GGA-PBE predicts that ThCr2Si2-type BaNi2As2 (under uniaxial strain of +2% in the [001] direction) has a volume of 20.6 Å³ per atom.